Simulation summary

compound  symmetry  theory  remark  energy of mixing from InP and GaP in the Fm-3m structure [meV/atom]
cubic InGa3P4  Pm-3m  BEEF-vdW  doubtful: the cell and its end members may not have kept one structure  39.45
cubic In3GaP4  Pm-3m  PET-MAD-S 1.6 (machine-learned potential)  doubtful: the cell and its end members may not have kept one structure  33.94
tetragonal InGaP2  P4/mmm  HSE06  -  53.02